- Ga2SrTe2Se2 (Cccm): r²SCAN+rVV10 maximum phonon frequency 269 cm⁻¹, arithmetic mean of the phonon frequencies 130 cm⁻¹, θD (from mean phonon frequency) 250 K, largest frequency gap in the phonon band structure 14 cm⁻¹, energy of zero-point lattice vibrations 24.3 meV/atom, cv at 298 K 0.262 J g⁻¹ K⁻¹
- Ni3Sn-type InTi3: r2SCAN meta-GGA maximum phonon frequency 271 cm⁻¹, arithmetic mean of the phonon frequencies 182 cm⁻¹, θD (from mean phonon frequency) 350 K, largest frequency gap in the phonon band structure 0 cm⁻¹, energy of zero-point lattice vibrations 33.9 meV/atom, cv at 298 K 0.360 J g⁻¹ K⁻¹